amorphous InGaZnO₄ (a-InGaZnO₄), O atom (bonded to 1 In, 1 Ga and 2 Zn; to 1 In, 1 Ga and 1 Zn without the defect; 3.79 Å from the defect) at an O vacancy (charge +2; the missing O was bonded to 1 In, 1 Ga and 1 Zn; nearest metals In at 2.1 Å, Ga at 2.3 Å, Zn at 2.4 Å, In at 3.0 Å and In at 3.4 Å) | r2SCAN (remark: such values missed their lab check; a learned potential made the glass) | ¹⁷O quadrupolar coupling constant C_Q: 3.68 MHz | quadrupolar asymmetry parameter ηQ: 0.66